The neutral F vacancy (V_F) in F3PdTl in Pm-3m (40 atoms per supercell) was studied in PBEsol, where its mean density of states in a window of roughly ±0.4 eV centred on E_F equals 0.288 states/eV per atom. Within rMS-RPBEl, InNbZr2(110) in P4/mmm (thickness t = 5.0 Å) is found to have a vacuum work function of 3.95 eV. Within PBEsol, the (110) surface of Heusler NbCo2Al in Fm-3m (6.3 Å film) is found to have a surface energy per unit area of 2.31 J/m². Within HSE06, the neutral Ge vacancy (V_Ge) (9-fold site) in Ca5Ge3H in I4/mcm (supercell size: 36 atoms, reference: pure elements) (remark: doubtful: it includes the strain energy of another functional's geometry) is found to have an E_f of 0.95 eV. Within HSEsol, Al5As6In(100) in C2 (thickness t = 12.2 Å) (remark: doubtful: it includes the strain energy of another functional's geometry) is found to have a surface energy per unit area of 0.88 J/m². ordered W0.625Mo0.375 in R32 was studied in EAM (force field), where its bulk elastic modulus equals 279 GPa. In2Mg5Sr in Immm was studied in PET-OMat-S (machine-learned potential) (remark: doubtful: it relaxed to a cell whose proportions differ from the given one's by over 8%), where its Hill shear modulus equals 17.08 GPa, its isotropic Young's modulus in the Voigt–Reuss–Hill (VRH) scheme equals 43.38 GPa, its ν_H equals 0.270, its longitudinal sound speed in the polycrystalline material equals 4.002 km s⁻¹, its v_t (polycrystal) equals 2.248 km s⁻¹ and its Debye temperature from elastic wave velocities equals 248.4 K. Within PBEsol, MoNiAu2 in P4mm is found to have a lowest optical phonon frequency at Γ (imaginary shown as negative) of 64.55 cm^-1. Within vdW-DF-cx, Al3Ga3N5P in P1 (remark: doubtful: it includes the strain energy of another functional's geometry) is found to have a ΔE_f of -0.84 eV atom⁻¹. AuCuSi in F-43m was studied in r2SCAN, where its ΔE_f equals 0.03 eV atom⁻¹. Within BLYP, Cl substituting for N in Ti2AlN in P63/mmc (1 in 8) is found to have a mean density of states in a window of roughly ±0.4 eV centred on E_F of 0.482 states/eV per atom. A neutral Te antisite on the Mo site (Te_Mo) (site 2 of 3) in MnMo6Te6 in C2/m (26 atoms per supercell) was studied in HSE12 (remark: not the ground state), where its M_tot per cell equals 8 μB and its largest atomic spin magnetic moment equals 4.630 μB.